* Ag5SbSe4 in C2/m: DFT (r2SCAN) enthalpy of formation -0.10 eV atom⁻¹
* BaSrScHfO6 in F-43m: DFT (PBEsol) enthalpy of formation -3.13 eV atom⁻¹